Relaxed structures from a DFT study of these cases:
- a 2-atom Ag cluster on hydroxylated monoclinic HfO2(-111), with 2.3 terminal OH and 2.3 bridging OH per nm²
- a single Ag adatom on hydroxylated monoclinic HfO2(-111), with 2.3 terminal OH and 2.3 bridging OH per nm²
- a 3-atom Ag cluster on hydroxylated monoclinic HfO2(-111), with 2.3 terminal OH and 2.3 bridging OH per nm²
- a 4-atom Ag cluster on hydroxylated monoclinic HfO2(-111), with 2.3 terminal OH and 2.3 bridging OH per nm²
- a 5-atom Ag cluster on hydroxylated monoclinic HfO2(-111), with 2.3 terminal OH and 2.3 bridging OH per nm²
- a 6-atom Ag cluster on hydroxylated monoclinic HfO2(-111), with 2.3 terminal OH and 2.3 bridging OH per nm²

They can include metastable forms and reference structures, such as a clean host or a free molecule. Learned potentials proposed many of the starting structures, and made any amorphous part.

A slab (Ag2H12Hf36O78), relaxed in PBEsol with the first 45 atoms held:
128
Lattice="11.8704 0 0 -4.9449 11.0328 0 0 0 29.8" pbc="T T F"
H 5.752 0.768 2.002
H 0.146 4.445 2.002
H 6.412 8.123 2.002
O 6.536 0.736 2.554
O 0.931 4.414 2.554
O 7.197 8.091 2.554
H 7.313 2.318 2.788
H 1.708 5.995 2.788
H -3.897 9.673 2.788
O 7.826 3.063 3.194
O 2.221 6.74 3.194
O -3.384 10.418 3.194
O 10.59 0.437 3.717
O 4.985 4.115 3.717
O -0.62 7.792 3.717
O 4.18 0.523 3.891
O -1.425 4.201 3.891
O 4.84 7.878 3.891
O 1.743 1.993 4.308
Hf 9.5 2.306 4.263
O 8.008 5.67 4.308
Hf 3.895 5.984 4.263
O 2.403 9.348 4.308
Hf -1.71 9.662 4.263
Hf 6.26 0.164 4.484
O 8.253 0.694 4.527
Hf 3.756 2.563 4.467
Hf 0.655 3.842 4.484
O 2.648 4.372 4.527
Hf -1.849 6.241 4.467
Hf 6.92 7.519 4.484
O -2.957 8.05 4.527
Hf 4.416 9.918 4.467
Hf 0.508 0.409 4.787
Hf 6.773 4.087 4.787
Hf 1.168 7.764 4.787
O 5.818 2.115 5.187
O 0.212 5.793 5.187
O 6.478 9.47 5.187
O -0.556 2.245 5.378
O 5.71 5.923 5.378
O 0.105 9.6 5.378
O 8.502 3.201 5.728
O 2.897 6.879 5.728
O -2.708 10.556 5.728
O 3.703 2.783 6.429
O -1.905 6.466 6.442
O 4.37 10.128 6.433
O 6.615 0.148 6.779
O 1.005 3.842 6.793
O 7.288 7.511 6.805
O 0.211 0.295 6.942
O 6.474 3.981 6.936
O 0.868 7.656 6.941
Hf 5.489 1.974 7.285
Hf -0.137 5.668 7.317
Hf 6.162 9.325 7.289
Hf -0.263 2.287 7.541
Hf 6.005 5.966 7.541
Hf 0.395 9.638 7.542
O 4.214 0.417 7.583
O -1.391 4.086 7.594
O 4.883 7.771 7.587
O 9.633 1.675 7.686
Hf 8.507 3.487 7.75
O 4.025 5.368 7.689
Hf 2.905 7.18 7.747
O -1.583 9.044 7.708
Hf -2.702 10.855 7.751
Hf 8.363 0.118 7.979
Hf 2.756 3.807 7.978
Hf -2.822 7.466 8.041
O 1.766 1.81 8.341
O 2.429 9.155 8.349
O 8.026 5.468 8.363
O 7.229 1.942 8.492
O 1.634 5.637 8.519
O -3.974 9.305 8.543
O 4.544 3.001 8.836
O -1.08 6.641 8.89
O 5.211 10.324 8.851
O -0.272 2.567 9.57
O 5.989 6.268 9.574
O 0.41 9.97 9.555
O 8.798 3.489 9.898
O 3.221 7.215 9.91
O -2.414 10.93 9.911
O 2.434 3.678 10.079
O 3.101 11.031 10.072
O -3.197 7.334 10.153
Hf 1.473 1.704 10.497
Hf 7.738 5.34 10.489
Hf 2.123 9.06 10.501
O 5.601 1.426 10.744
Hf 7.595 1.932 10.789
Hf 4.493 3.221 10.796
O 0.013 5.071 10.799
Hf 1.991 5.632 10.757
Hf -3.589 9.327 10.786
Hf 5.151 10.579 10.804
O 0.915 7.468 10.931
O 6.28 8.774 10.891
O 0.238 0.12 10.98
Hf -1.259 3.466 11.048
O 6.501 3.78 10.993
Hf -1.126 6.882 10.952
Hf 5.006 7.16 11.039
Hf -0.586 10.854 11.03
O -1.536 8.974 11.283
O 9.667 1.57 11.424
O 4.043 5.27 11.422
O 9.497 5.254 11.52
O 3.27 1.69 11.561
O 3.917 9.033 11.559
O 0.431 2.711 12.1
O 6.678 6.352 12.113
O 1.084 10.1 12.074
H 0.959 3.468 12.497
H 7.256 7.029 12.536
H 1.616 10.882 12.47
O 7.301 1.276 12.704
O 1.744 5.016 12.764
O -3.673 8.983 12.841
H 8.107 1.224 13.244
H 2.597 4.971 13.23
H 7.401 9.213 13.345
Ag 0.028 6.214 13.651
Ag -1.999 7.719 13.694

A slab (Ag2H12Hf36O78), relaxed in rev-vdW-DF2 with the first 45 atoms held:
128
Lattice="11.8704 0 0 -4.9449 11.0328 0 0 0 29.8" pbc="T T F"
H 5.752 0.768 2.002
H 0.146 4.445 2.002
H 6.412 8.123 2.002
O 6.536 0.736 2.554
O 0.931 4.414 2.554
O 7.197 8.091 2.554
H 7.313 2.318 2.788
H 1.708 5.995 2.788
H -3.897 9.673 2.788
O 7.826 3.063 3.194
O 2.221 6.74 3.194
O -3.384 10.418 3.194
O 10.59 0.437 3.717
O 4.985 4.115 3.717
O -0.62 7.792 3.717
O 4.18 0.523 3.891
O -1.425 4.201 3.891
O 4.84 7.878 3.891
O 1.743 1.993 4.308
Hf 9.5 2.306 4.263
O 8.008 5.67 4.308
Hf 3.895 5.984 4.263
O 2.403 9.348 4.308
Hf -1.71 9.662 4.263
Hf 6.26 0.164 4.484
O 8.253 0.694 4.527
Hf 3.756 2.563 4.467
Hf 0.655 3.842 4.484
O 2.648 4.372 4.527
Hf -1.849 6.241 4.467
Hf 6.92 7.519 4.484
O -2.957 8.05 4.527
Hf 4.416 9.918 4.467
Hf 0.508 0.409 4.787
Hf 6.773 4.087 4.787
Hf 1.168 7.764 4.787
O 5.818 2.115 5.187
O 0.212 5.793 5.187
O 6.478 9.47 5.187
O -0.556 2.245 5.378
O 5.71 5.923 5.378
O 0.105 9.6 5.378
O 8.502 3.201 5.728
O 2.897 6.879 5.728
O -2.708 10.556 5.728
O 3.697 2.779 6.444
O 4.363 10.124 6.448
O -1.91 6.463 6.459
O 6.618 0.144 6.795
O 1.008 3.839 6.807
O 7.292 7.508 6.821
O 0.207 0.291 6.961
O 6.47 3.977 6.955
O 0.863 7.651 6.961
Hf 5.49 1.976 7.306
Hf -0.135 5.669 7.339
Hf 6.162 9.327 7.31
O 4.214 0.415 7.613
Hf -0.264 2.284 7.568
O -1.392 4.084 7.622
Hf 6.004 5.962 7.569
O 4.881 7.768 7.616
Hf 0.393 9.633 7.571
O 9.631 1.665 7.7
O 4.023 5.359 7.701
O -1.585 9.033 7.722
Hf 8.504 3.479 7.769
Hf 2.903 7.172 7.766
Hf -2.704 10.848 7.769
Hf 8.358 0.107 8.013
Hf 2.753 3.796 8.009
Hf -2.827 7.454 8.073
O 1.768 1.804 8.371
O 8.029 5.462 8.396
O 2.431 9.147 8.382
O 7.225 1.935 8.526
O 1.629 5.63 8.557
O -3.979 9.298 8.579
O 4.547 2.996 8.879
O -1.077 6.633 8.937
O 5.21 10.316 8.894
O -0.277 2.558 9.611
O 5.984 6.252 9.618
O 0.401 9.946 9.601
O 8.803 3.478 9.936
O 3.225 7.206 9.949
O -2.406 10.922 9.946
O 2.428 3.665 10.129
O 3.093 11.019 10.127
O -3.203 7.321 10.207
Hf 1.475 1.694 10.544
Hf 7.74 5.329 10.539
Hf 2.125 9.044 10.55
O 5.599 1.403 10.785
Hf 1.991 5.617 10.826
Hf -3.594 9.32 10.845
Hf 7.592 1.921 10.862
Hf 4.493 3.208 10.853
O 0.012 5.054 10.86
O 6.279 8.756 10.935
Hf 5.147 10.567 10.86
O 0.231 0.115 11.016
O 6.5 3.77 11.046
Hf -1.127 6.871 11.011
O 0.913 7.456 10.999
Hf -1.265 3.45 11.109
Hf 5.003 7.144 11.103
Hf -0.595 10.839 11.092
O -1.537 8.955 11.346
O 9.666 1.555 11.49
O 4.048 5.253 11.481
O 3.264 1.674 11.639
O 9.489 5.239 11.603
O 3.91 9.015 11.639
O 0.424 2.679 12.176
O 6.671 6.321 12.19
O 1.076 10.069 12.154
H 0.95 3.408 12.602
H 1.595 10.819 12.58
H 7.242 6.954 12.673
O 7.291 1.337 12.801
O 1.759 5.044 12.849
O -3.671 9.095 12.917
H 2.601 5.009 13.335
H 8.072 1.318 13.377
H 7.41 9.347 13.422
Ag 0.007 6.225 13.783
Ag -2.022 7.761 13.82

A slab (Ag3H12Hf36O78, net moment 1 μB), relaxed in r2SCAN+rVV10 with the first 45 atoms held:
129
Lattice="11.8704 0 0 -4.9449 11.0328 0 0 0 29.8" pbc="T T F"
H 5.752 0.768 2.002
H 0.146 4.445 2.002
H 6.412 8.123 2.002
O 6.536 0.736 2.554
O 0.931 4.414 2.554
O 7.197 8.091 2.554
H 7.313 2.318 2.788
H 1.708 5.995 2.788
H -3.897 9.673 2.788
O 7.826 3.063 3.194
O 2.221 6.74 3.194
O -3.384 10.418 3.194
O 10.59 0.437 3.717
O 4.985 4.115 3.717
O -0.62 7.792 3.717
O 4.18 0.523 3.891
O -1.425 4.201 3.891
O 4.84 7.878 3.891
O 1.743 1.993 4.308
Hf 9.5 2.306 4.263
O 8.008 5.67 4.308
Hf 3.895 5.984 4.263
O 2.403 9.348 4.308
Hf -1.71 9.662 4.263
Hf 6.26 0.164 4.484
O 8.253 0.694 4.527
Hf 3.756 2.563 4.467
Hf 0.655 3.842 4.484
O 2.648 4.372 4.527
Hf -1.849 6.241 4.467
Hf 6.92 7.519 4.484
O -2.957 8.05 4.527
Hf 4.416 9.918 4.467
Hf 0.508 0.409 4.787
Hf 6.773 4.087 4.787
Hf 1.168 7.764 4.787
O 5.818 2.115 5.187
O 0.212 5.793 5.187
O 6.478 9.47 5.187
O -0.556 2.245 5.378
O 5.71 5.923 5.378
O 0.105 9.6 5.378
O 8.502 3.201 5.728
O 2.897 6.879 5.728
O -2.708 10.556 5.728
O 3.701 2.764 6.433
O -1.909 6.455 6.435
O 4.37 10.131 6.434
O 6.61 0.154 6.797
O 1.002 3.827 6.783
O 7.278 7.507 6.792
O 0.206 0.294 6.945
O 6.475 3.975 6.941
O 0.861 7.656 6.943
Hf 5.49 1.981 7.298
Hf -0.117 5.662 7.293
Hf 6.158 9.333 7.294
Hf -0.272 2.278 7.543
Hf 5.997 5.957 7.547
O 4.222 0.415 7.624
O -1.383 4.089 7.605
O 4.892 7.766 7.605
Hf 0.384 9.635 7.572
O 9.622 1.671 7.685
Hf 8.516 3.49 7.75
O 4.026 5.361 7.676
Hf 2.909 7.172 7.744
O -1.596 9.036 7.689
Hf -2.695 10.85 7.758
Hf 8.357 0.106 7.987
Hf 2.753 3.802 7.975
Hf -2.854 7.47 8.001
O 1.761 1.801 8.345
O 2.446 9.152 8.329
O 8.033 5.467 8.357
O 7.235 1.952 8.524
O 1.631 5.638 8.487
O -3.978 9.306 8.532
O 4.552 3.01 8.842
O -1.076 6.668 8.848
O 5.202 10.311 8.864
O -0.297 2.549 9.572
O 6.008 6.259 9.585
O 0.39 9.869 9.593
O 8.809 3.52 9.921
O 3.215 7.193 9.909
O -2.401 10.889 9.941
O 2.421 3.691 10.055
O -3.207 7.328 10.114
O 3.094 11.02 10.087
Hf 1.46 1.702 10.489
Hf 7.751 5.354 10.5
Hf 2.13 9.018 10.473
O -0.013 5.051 10.741
O 5.602 1.401 10.796
Hf 7.587 1.931 10.794
Hf 4.49 3.246 10.802
Hf 1.981 5.601 10.812
Hf -1.11 6.88 10.812
Hf -3.575 9.315 10.814
Hf 5.155 10.571 10.815
O 0.226 0.12 10.947
O 6.3 8.762 10.927
O 6.517 3.776 10.975
Hf 5.001 7.15 11.045
O 0.908 7.425 10.973
Hf -1.26 3.468 11.052
Hf -0.604 10.854 11.115
O -1.54 8.868 11.317
O 4.065 5.267 11.409
O 9.619 1.566 11.452
O 3.251 1.736 11.473
O -2.346 5.325 11.584
O 3.931 9.008 11.553
O 0.411 2.7 12.101
O 6.674 6.328 12.132
O 1.17 9.989 12.056
H 0.932 3.443 12.51
H 1.695 10.647 12.544
O 1.707 4.987 12.725
H 7.213 6.936 12.655
O 7.239 1.466 12.823
O -3.631 9.283 12.895
H 2.47 4.904 13.306
H 7.399 9.536 13.289
H 8.02 1.492 13.385
Ag -1.965 10.672 13.711
Ag 5.148 1.181 13.794
Ag 2.938 2.111 14.899

A slab (Ag3H12Hf36O78, net moment 1 μB), relaxed in r2SCAN+rVV10 with the first 45 atoms held:
129
Lattice="11.8704 0 0 -4.9449 11.0328 0 0 0 29.8" pbc="T T F"
H 5.752 0.768 2.002
H 0.146 4.445 2.002
H 6.412 8.123 2.002
O 6.536 0.736 2.554
O 0.931 4.414 2.554
O 7.197 8.091 2.554
H 7.313 2.318 2.788
H 1.708 5.995 2.788
H -3.897 9.673 2.788
O 7.826 3.063 3.194
O 2.221 6.74 3.194
O -3.384 10.418 3.194
O 10.59 0.437 3.717
O 4.985 4.115 3.717
O -0.62 7.792 3.717
O 4.18 0.523 3.891
O -1.425 4.201 3.891
O 4.84 7.878 3.891
O 1.743 1.993 4.308
Hf 9.5 2.306 4.263
O 8.008 5.67 4.308
Hf 3.895 5.984 4.263
O 2.403 9.348 4.308
Hf -1.71 9.662 4.263
Hf 6.26 0.164 4.484
O 8.253 0.694 4.527
Hf 3.756 2.563 4.467
Hf 0.655 3.842 4.484
O 2.648 4.372 4.527
Hf -1.849 6.241 4.467
Hf 6.92 7.519 4.484
O -2.957 8.05 4.527
Hf 4.416 9.918 4.467
Hf 0.508 0.409 4.787
Hf 6.773 4.087 4.787
Hf 1.168 7.764 4.787
O 5.818 2.115 5.187
O 0.212 5.793 5.187
O 6.478 9.47 5.187
O -0.556 2.245 5.378
O 5.71 5.923 5.378
O 0.105 9.6 5.378
O 8.502 3.201 5.728
O 2.897 6.879 5.728
O -2.708 10.556 5.728
O 3.7 2.773 6.431
O -1.906 6.45 6.439
O 4.364 10.127 6.433
O 6.614 0.142 6.782
O 1.006 3.835 6.795
O 7.283 7.511 6.797
O 0.207 0.3 6.947
O 6.467 3.977 6.938
O 0.864 7.653 6.942
Hf 5.494 1.977 7.292
Hf -0.124 5.661 7.308
Hf 6.157 9.335 7.293
Hf 5.996 5.959 7.532
Hf 0.39 9.633 7.546
O 4.223 0.414 7.604
Hf -0.268 2.285 7.576
O -1.382 4.087 7.619
O 4.882 7.771 7.591
O 9.632 1.672 7.685
O 4.019 5.363 7.679
Hf 2.908 7.177 7.745
O -1.588 9.039 7.687
Hf -2.698 10.858 7.748
Hf 8.518 3.481 7.755
Hf 8.359 0.113 7.983
Hf 2.755 3.795 7.98
Hf -2.837 7.47 8.009
O 1.776 1.807 8.345
O 8.032 5.465 8.345
O 2.432 9.15 8.347
O 7.236 1.942 8.49
O 1.63 5.633 8.523
O -3.977 9.315 8.53
O 4.546 3.002 8.839
O -1.058 6.664 8.872
O 5.206 10.332 8.853
O -0.27 2.546 9.611
O 5.986 6.256 9.56
O 0.39 9.913 9.57
O 8.802 3.491 9.923
O 3.216 7.21 9.91
O -2.404 10.904 9.911
O 2.434 3.667 10.09
O -3.2 7.354 10.102
O 3.079 11.01 10.078
Hf 1.467 1.691 10.504
Hf 7.718 5.339 10.46
Hf 2.133 9.052 10.502
O 5.603 1.395 10.721
Hf 7.601 1.922 10.81
Hf 4.5 3.205 10.8
Hf 2.002 5.617 10.771
O 6.277 8.752 10.847
Hf -3.599 9.308 10.781
Hf 5.15 10.574 10.81
O 0.022 5.071 10.858
Hf -1.105 6.903 10.874
O 0.249 0.09 11.001
O 6.498 3.771 10.977
Hf 5.004 7.154 11.031
O 0.924 7.461 10.969
Hf -0.592 10.845 11.035
Hf -1.282 3.476 11.134
O -1.549 8.952 11.348
O 9.673 1.529 11.375
O -2.375 5.338 11.432
O 4.068 5.255 11.397
O 3.275 1.669 11.572
O 3.919 9.018 11.575
O 0.47 2.666 12.109
O 6.68 6.349 12.105
O 1.077 10.074 12.096
H 7.236 7.045 12.502
H 1.593 10.81 12.517
H 0.959 3.345 12.606
O 7.297 1.36 12.733
O 1.847 5.171 12.815
O -3.726 8.858 12.836
H 2.706 5.136 13.247
H 8.052 1.429 13.325
H 7.366 9.123 13.333
Ag 0.108 6.218 13.741
Ag -2.113 7.524 13.737
Ag -2.067 4.68 13.911

A slab (Ag3H12Hf36O78, net moment 1 μB), relaxed in r2SCAN+rVV10 with the first 45 atoms held:
129
Lattice="11.8704 0 0 -4.9449 11.0328 0 0 0 29.8" pbc="T T F"
H 5.752 0.768 2.002
H 0.146 4.445 2.002
H 6.412 8.123 2.002
O 6.536 0.736 2.554
O 0.931 4.414 2.554
O 7.197 8.091 2.554
H 7.313 2.318 2.788
H 1.708 5.995 2.788
H -3.897 9.673 2.788
O 7.826 3.063 3.194
O 2.221 6.74 3.194
O -3.384 10.418 3.194
O 10.59 0.437 3.717
O 4.985 4.115 3.717
O -0.62 7.792 3.717
O 4.18 0.523 3.891
O -1.425 4.201 3.891
O 4.84 7.878 3.891
O 1.743 1.993 4.308
Hf 9.5 2.306 4.263
O 8.008 5.67 4.308
Hf 3.895 5.984 4.263
O 2.403 9.348 4.308
Hf -1.71 9.662 4.263
Hf 6.26 0.164 4.484
O 8.253 0.694 4.527
Hf 3.756 2.563 4.467
Hf 0.655 3.842 4.484
O 2.648 4.372 4.527
Hf -1.849 6.241 4.467
Hf 6.92 7.519 4.484
O -2.957 8.05 4.527
Hf 4.416 9.918 4.467
Hf 0.508 0.409 4.787
Hf 6.773 4.087 4.787
Hf 1.168 7.764 4.787
O 5.818 2.115 5.187
O 0.212 5.793 5.187
O 6.478 9.47 5.187
O -0.556 2.245 5.378
O 5.71 5.923 5.378
O 0.105 9.6 5.378
O 8.502 3.201 5.728
O 2.897 6.879 5.728
O -2.708 10.556 5.728
O 3.701 2.777 6.437
O -1.898 6.455 6.432
O 4.361 10.139 6.431
O 6.614 0.159 6.797
O 1.019 3.831 6.797
O 7.276 7.502 6.78
O 0.201 0.301 6.938
O 6.467 3.976 6.944
O 0.868 7.656 6.948
Hf 5.485 1.983 7.306
Hf -0.107 5.657 7.292
Hf 6.153 9.334 7.289
Hf -0.271 2.283 7.538
Hf 5.997 5.958 7.545
O 4.222 0.408 7.6
O -1.383 4.094 7.582
O 4.878 7.769 7.581
Hf 0.395 9.645 7.577
O 9.626 1.687 7.688
Hf 8.512 3.502 7.743
O 4.021 5.356 7.703
Hf 2.909 7.179 7.745
O -1.572 9.03 7.699
Hf -2.692 10.839 7.755
Hf 8.359 0.122 7.99
Hf 2.767 3.785 8.008
Hf -2.85 7.473 7.979
O 1.762 1.786 8.348
O 8.041 5.477 8.342
O 2.439 9.162 8.34
O 7.237 1.961 8.522
O 1.628 5.634 8.532
O -3.974 9.302 8.49
O 5.2 10.345 8.839
O 4.523 2.942 8.877
O -1.056 6.651 8.851
O -0.274 2.596 9.569
O 6.01 6.285 9.557
O 0.422 9.955 9.615
O 8.84 3.54 9.908
O 3.205 7.233 9.904
O -2.392 10.852 9.924
O 2.405 3.674 10.108
O -3.175 7.343 10.072
O 3.088 11.03 10.105
Hf 1.454 1.663 10.465
Hf 7.744 5.385 10.491
Hf 2.148 9.046 10.492
O 6.277 8.748 10.743
Hf 7.627 1.982 10.78
O 6.488 3.819 10.809
Hf 2.006 5.632 10.773
Hf -1.111 6.899 10.804
Hf -3.6 9.28 10.81
Hf 5.164 10.554 10.8
Hf 4.496 3.231 10.871
O 0.012 5.071 10.861
O 0.245 0.089 10.969
O 5.662 1.413 10.955
Hf 5.019 7.17 11.035
O 0.915 7.445 10.991
Hf -1.266 3.474 11.051
Hf -0.613 10.851 11.138
O 4.052 5.279 11.341
O 9.702 1.524 11.355
O -1.527 8.895 11.387
O 3.227 1.655 11.457
O -2.34 5.356 11.566
O 3.939 9.008 11.578
O 0.411 2.661 12.12
O 6.683 6.38 12.098
O 1.148 10.005 12.096
H 0.973 3.347 12.52
H 7.202 7.113 12.519
O -3.894 8.708 12.735
O 7.772 2.48 12.792
O 1.87 5.23 12.839
H 1.105 9.655 12.988
H 8.468 2.011 13.262
H 1.053 5.442 13.298
H -3.126 8.754 13.312
Ag 5.844 2.941 13.735
Ag 3.463 3.913 13.755
Ag 3.867 1.147 13.912

A slab (Ag3H12Hf36O78, net moment 1 μB), relaxed in r2SCAN+rVV10 with the first 45 atoms held:
129
Lattice="11.8704 0 0 -4.9449 11.0328 0 0 0 29.8" pbc="T T F"
H 5.752 0.768 2.002
H 0.146 4.445 2.002
H 6.412 8.123 2.002
O 6.536 0.736 2.554
O 0.931 4.414 2.554
O 7.197 8.091 2.554
H 7.313 2.318 2.788
H 1.708 5.995 2.788
H -3.897 9.673 2.788
O 7.826 3.063 3.194
O 2.221 6.74 3.194
O -3.384 10.418 3.194
O 10.59 0.437 3.717
O 4.985 4.115 3.717
O -0.62 7.792 3.717
O 4.18 0.523 3.891
O -1.425 4.201 3.891
O 4.84 7.878 3.891
O 1.743 1.993 4.308
Hf 9.5 2.306 4.263
O 8.008 5.67 4.308
Hf 3.895 5.984 4.263
O 2.403 9.348 4.308
Hf -1.71 9.662 4.263
Hf 6.26 0.164 4.484
O 8.253 0.694 4.527
Hf 3.756 2.563 4.467
Hf 0.655 3.842 4.484
O 2.648 4.372 4.527
Hf -1.849 6.241 4.467
Hf 6.92 7.519 4.484
O -2.957 8.05 4.527
Hf 4.416 9.918 4.467
Hf 0.508 0.409 4.787
Hf 6.773 4.087 4.787
Hf 1.168 7.764 4.787
O 5.818 2.115 5.187
O 0.212 5.793 5.187
O 6.478 9.47 5.187
O -0.556 2.245 5.378
O 5.71 5.923 5.378
O 0.105 9.6 5.378
O 8.502 3.201 5.728
O 2.897 6.879 5.728
O -2.708 10.556 5.728
O 3.7 2.772 6.439
O -1.9 6.452 6.433
O 4.36 10.129 6.431
O 6.611 0.156 6.795
O 1.017 3.833 6.795
O 7.274 7.497 6.782
O 0.202 0.299 6.937
O 6.47 3.975 6.941
O 0.868 7.655 6.947
Hf 5.481 1.982 7.307
Hf -0.109 5.657 7.293
Hf 6.154 9.331 7.292
Hf -0.269 2.281 7.531
Hf 5.995 5.955 7.546
O 4.223 0.409 7.62
O -1.384 4.093 7.588
O 4.882 7.769 7.601
Hf 0.392 9.64 7.578
O 9.625 1.684 7.68
Hf 8.513 3.5 7.745
O 4.017 5.361 7.686
Hf 2.906 7.181 7.749
O -1.577 9.026 7.688
Hf -2.693 10.835 7.755
Hf 8.36 0.117 7.98
Hf 2.768 3.793 8.007
Hf -2.852 7.469 7.983
O 1.766 1.786 8.345
O 8.037 5.472 8.348
O 2.436 9.161 8.346
O 7.235 1.955 8.521
O 1.627 5.637 8.528
O -3.975 9.297 8.489
O 5.205 10.355 8.839
O 4.547 2.984 8.87
O -1.059 6.652 8.855
O -0.277 2.582 9.56
O 5.997 6.238 9.569
O 0.391 9.902 9.612
O 8.824 3.53 9.909
O 3.203 7.224 9.911
O -2.406 10.844 9.924
O 2.406 3.678 10.101
O -3.186 7.333 10.079
O 3.095 11.023 10.089
Hf 1.453 1.659 10.458
Hf 7.739 5.373 10.501
Hf 2.128 9.044 10.504
O 6.264 8.749 10.723
Hf 7.609 1.936 10.771
Hf 2.009 5.628 10.784
Hf -1.113 6.895 10.811
Hf -3.607 9.275 10.813
Hf 5.162 10.558 10.8
O 5.629 1.394 10.866
Hf 4.503 3.225 10.869
O 0.014 5.074 10.857
O 0.233 0.093 10.97
Hf -1.26 3.474 11.031
O 6.53 3.783 10.958
Hf 5.014 7.166 11.035
O 0.91 7.445 10.997
Hf -0.622 10.831 11.137
O 4.059 5.272 11.349
O 9.676 1.574 11.395
O 3.231 1.662 11.43
O -1.535 8.882 11.375
O -2.346 5.338 11.574
O 3.935 9.023 11.571
O 0.415 2.664 12.106
O 6.684 6.393 12.097
O 1.13 10.017 12.11
H 0.973 3.35 12.513
H 7.199 7.127 12.52
H 1.618 10.689 12.616
O 7.958 8.72 12.735
O 7.459 1.506 12.818
O 1.89 5.191 12.839
H 8.322 1.469 13.243
H 1.104 5.441 13.331
H -3.163 8.802 13.333
Ag 3.5 3.847 13.735
Ag 5.72 2.536 13.764
Ag 3.547 0.997 13.902

A slab (Ag3H12Hf36O78, net moment 1 μB), relaxed in r2SCAN+rVV10 with the first 45 atoms held:
129
Lattice="11.8704 0 0 -4.9449 11.0328 0 0 0 29.8" pbc="T T F"
H 5.752 0.768 2.002
H 0.146 4.445 2.002
H 6.412 8.123 2.002
O 6.536 0.736 2.554
O 0.931 4.414 2.554
O 7.197 8.091 2.554
H 7.313 2.318 2.788
H 1.708 5.995 2.788
H -3.897 9.673 2.788
O 7.826 3.063 3.194
O 2.221 6.74 3.194
O -3.384 10.418 3.194
O 10.59 0.437 3.717
O 4.985 4.115 3.717
O -0.62 7.792 3.717
O 4.18 0.523 3.891
O -1.425 4.201 3.891
O 4.84 7.878 3.891
O 1.743 1.993 4.308
Hf 9.5 2.306 4.263
O 8.008 5.67 4.308
Hf 3.895 5.984 4.263
O 2.403 9.348 4.308
Hf -1.71 9.662 4.263
Hf 6.26 0.164 4.484
O 8.253 0.694 4.527
Hf 3.756 2.563 4.467
Hf 0.655 3.842 4.484
O 2.648 4.372 4.527
Hf -1.849 6.241 4.467
Hf 6.92 7.519 4.484
O -2.957 8.05 4.527
Hf 4.416 9.918 4.467
Hf 0.508 0.409 4.787
Hf 6.773 4.087 4.787
Hf 1.168 7.764 4.787
O 5.818 2.115 5.187
O 0.212 5.793 5.187
O 6.478 9.47 5.187
O -0.556 2.245 5.378
O 5.71 5.923 5.378
O 0.105 9.6 5.378
O 8.502 3.201 5.728
O 2.897 6.879 5.728
O -2.708 10.556 5.728
O 3.701 2.778 6.431
O -1.907 6.459 6.441
O 4.367 10.125 6.434
O 6.614 0.145 6.781
O 1.007 3.835 6.792
O 7.286 7.508 6.804
O 0.208 0.294 6.945
O 6.47 3.981 6.939
O 0.864 7.655 6.944
Hf 5.492 1.977 7.292
Hf -0.133 5.668 7.319
Hf 6.161 9.329 7.295
Hf -0.266 2.283 7.544
Hf 6.002 5.962 7.544
Hf 0.391 9.633 7.547
O 4.218 0.417 7.595
O -1.387 4.085 7.602
O 4.885 7.771 7.597
O 9.631 1.672 7.682
O 4.023 5.364 7.684
Hf 2.909 7.179 7.746
O -1.585 9.039 7.702
Hf -2.697 10.854 7.749
Hf 8.511 3.487 7.75
Hf 8.36 0.115 7.98
Hf 2.755 3.8 7.976
Hf -2.825 7.458 8.032
O 1.771 1.806 8.342
O 2.433 9.153 8.349
O 8.032 5.466 8.362
O 7.231 1.944 8.491
O 1.634 5.635 8.518
O -3.974 9.306 8.54
O 4.544 3.003 8.843
O -1.078 6.639 8.886
O 5.208 10.329 8.857
O -0.269 2.561 9.574
O 5.992 6.256 9.578
O 0.403 9.948 9.564
O 8.801 3.491 9.902
O 3.223 7.212 9.91
O -2.409 10.922 9.911
O 2.427 3.671 10.084
O 3.093 11.027 10.08
O -3.198 7.332 10.151
Hf 1.475 1.699 10.498
Hf 7.74 5.34 10.494
Hf 2.127 9.053 10.501
O 5.598 1.411 10.735
Hf 7.591 1.927 10.806
Hf 4.496 3.219 10.805
O 0.012 5.065 10.805
Hf 1.991 5.624 10.761
Hf -3.602 9.322 10.78
Hf 5.148 10.58 10.812
Hf -1.123 6.883 10.945
O 0.915 7.463 10.929
O 6.275 8.767 10.868
O 0.236 0.117 10.973
Hf -1.265 3.467 11.046
O 6.501 3.777 10.986
Hf 5.004 7.156 11.041
Hf -0.593 10.851 11.034
O -1.544 8.963 11.304
O 9.669 1.567 11.416
O 4.05 5.261 11.408
O 9.495 5.261 11.541
O 3.266 1.683 11.571
O 3.914 9.027 11.569
O 0.42 2.693 12.112
O 6.673 6.346 12.122
O 1.07 10.073 12.089
H 0.936 3.41 12.538
H 1.582 10.805 12.521
H 7.233 6.995 12.577
O 7.297 1.349 12.729
O 1.761 5.094 12.781
O -3.687 9.015 12.834
H 8.059 1.336 13.313
H 2.595 5.059 13.261
H 7.421 9.271 13.358
Ag 0.135 6.378 13.707
Ag -1.89 7.974 13.76
Ag -0.265 7.909 15.884
